substitutional N on an O site near the amorphous HfO<sub>2</sub>/amorphous SiO<sub>2</sub> interface (1.3 Å into the amorphous HfO2 from interface 1, at a site bonded to 3 Hf) was studied in TASK (remark: one site in one model; includes a wider rearrangement of the stack; not converged with the cell's size; the same calculation in HSE06 missed its lab check), where its effective correlation energy U (charge +1) equals -0.91 eV and its effective correlation energy U (charge 0) equals 0.27 eV. Within r²SCAN, an O dangling bond (backed by one Si) with added OH near the interface of SiO2 on Si(001) (model 2) (3.8 Å into the amorphous SiO2 from interface 2) (remark: one site in one model; this method missed its lab check) is found to have a O-H bond length (charge state 0) of 0.975 Å, a harmonic O-H stretch wavenumber (charge state 0) of 3557 cm-1, an anharmonic O-H stretch wavenumber (charge state 0) of 3334 cm-1, a harmonic O-D stretch wavenumber (charge state 0) of 2590 cm-1 and an anharmonic O-D stretch wavenumber (charge state 0) of 2471 cm-1. boron-doped R3m InGaZnO<sub>4</sub> with a dopant concentration of 3.1×10²¹ cm⁻³ (25% of the zinc sites) (crystal with Ga and Zn in separate layers, periodic array of neutral dopants, at the undoped r2SCAN lattice, site symmetry m, no spin-orbit coupling) was studied in LAK on r²SCAN geometries (remark: not checked against measurements; the host is distorted throughout the cell; another form is close in energy, and other methods may prefer it), where its Fermi level above the conduction band edge (undoped host with as many electrons in rigid bands) equals 1.952 eV and its density of states at the Fermi level (undoped host with as many electrons in rigid bands) equals 3.4e+21 per eV per cm³. Ru on Ga's site in zinc-blende GaP (F-43m) (charge -1, spin 1, about C3v symmetry, nucleus: Ru with 4 P at 2.27 to 2.32 Å, part of the defect and with the most spin) was studied in HSE (remark: the ground state is unsure), where its net spin on the atom (in its Voronoi cell) equals 1.142 electrons, its net s spin on the atom (in its PAW sphere) equals 0.004 electrons, its net p spin on the atom (in its PAW sphere) equals 0.046 electrons, its net d spin on the atom (in its PAW sphere) equals 0.873 electrons and its net f spin on the atom (in its PAW sphere) equals -0.001 electrons. An O atom (bonded to 1 In and 2 Ga; 3.24 Å from the defect) at an O vacancy holding one H (charge -1; as H on metal; the missing O was bonded to 2 In and 1 Zn; nearest metals In at 1.8 Å, In at 1.9 Å, Zn at 2.2 Å, Ga at 3.3 Å and Zn at 3.5 Å) in melt-quenched amorphous InGaZnO<sub>4</sub> (quench rate 3 K/ps) was studied in LAK on r²SCAN geometries (remark: such values missed their lab check; a learned potential made the glass; it may ionize in a larger cell; metals trap two of the electrons, and in HSE06 such forms are almost never as stable as charge +1), where its quadrupole coupling C_Q of ¹⁷O equals 4.88 MHz. Within r²SCAN+rVV10, the band of the antisymmetric B-H stretch of BH2 bonded to two Ge (one mode per cell) at the reacting site after the step B2H6(g) → BH3* + BH3(g) (at the two atoms of one dimer (bare Ge and bare Ge)) on otherwise H-terminated Ge(001)-2×1 (2.6 nm² cell) (remark: the product may have lower forms) is found to have a mean length of the stretching bonds of 1.196 Å and a Cartesian force constant between the bond's two atoms (along the bond) of 21.5 eV/Å². Within transition-state theory on HSE06-D3(BJ)//r²SCAN+rVV10, the reaction SiH2Cl2(g) + H* → SiH2Cl* + HCl(g) (exchange with a surface group; the two bonds swap partners) at a surface Si atom on 3C-SiC(001) 2×1 covered by H (1.52 nm² cell) (remark: not checked against measurements) is found to have a log10 of the rate of crossing the barrier in s⁻¹ (from the gas at 1 Torr, per free site, 1100 °C) of -5.5, a log10 of the rate of crossing the barrier in s⁻¹ (from the gas at 1 Torr, per free site, 1350 °C) of -4.1, a log10 of the rate of crossing the barrier in s⁻¹ (from the gas at 1 Torr, per free site, 1600 °C) of -3.1 and a log10 of the rate constant of crossing the barrier in s⁻¹ (from the adsorbed state, 1100 °C) of 3.4. Within PBE0-D3(BJ)//ωB97X-D3(BJ), the gas-phase dissociative ionization e⁻ + Cr(CO)5(OH2) → Cr(CO)4(OH2)⁺ + CO + 2 e⁻ (remark: not checked against measurements; the double hybrid and the other functionals disagree; a ground state's spin is unsure) is found to have a thermochemical threshold energy at 0 K of 8.44 eV. A substitutional Si impurity at the P site in InP (charge 0, spin 1/2, about Cs symmetry, nucleus: In with 1 Si at 2.55 Å and 3 P at 2.57 Å, 2.55 Å from the atom with the most spin) was studied in DD-PBE0 on HSE06 geometries (remark: sensitive to the k-mesh), where its net spin on the atom (in its Voronoi cell) equals -0.001 electrons. Within rev-vdW-DF2, an ordered monolayer of the thiol C12H10S (R-SH → RS* + H*, R = biphenyl-4-yl, H* on a surface anion) on bare rutile TiO<sub>2</sub>(110) (2.61 molecules per nm², 1 per cell) (remark: this kind of calculation missed its lab check; sensitive to the slab's thickness; such changes were mostly too negative) is found to have a change in work function on coating (the step in the vacuum level, with no band bending) of -0.57 eV. perovskite BaTiO3 ((001) film clamped to the lattice of LaNiO3, space group P4mm, pseudocubic axes a ≤ b) was studied in GGA-PBEsol (remark: the same calculation in r2SCAN+rVV10 missed its lab check; the cell is polar, so this may be a frozen ferroelectric's response; r2SCAN+rVV10 missed a lab check of how strain shifts anatase's soft mode), where its soft-mode frequency along a equals 220 cm-1, its soft-mode frequency along b equals 220 cm-1, its soft-mode frequency along c equals 157 cm-1, its soft-mode share of the ionic permittivity along a equals 0.76, its soft-mode share of the ionic permittivity along b equals 0.76 and its soft-mode share of the ionic permittivity along c equals 0.68. A substitutional C impurity at the Si site next to a substitutional Hf impurity at the Si site in beta-Si<sub>3</sub>N<sub>4</sub> (net spin 1 μB at charge +1 and 0 μB at charge 0, in a metastable form at charge +1) was studied in HSE06 + one-dimensional multiphonon theory (remark: from an extrapolated curve; such values missed their lab check badly, and real capture can be far faster), where its direct multiphonon capture cross-section at 300 K (hole capture at charge 0) equals 7.1e-16 cm², its direct multiphonon capture cross-section at 150 K (hole capture at charge 0) equals 2.3e-16 cm², its direct multiphonon capture cross-section at 450 K (hole capture at charge 0) equals 1.2e-15 cm², its direct multiphonon capture coefficient at 300 K (hole capture at charge 0) equals 8.2e-09 cm³/s and its activation energy of the capture cross-section near 300 K (hole capture at charge 0) equals 0.04 eV.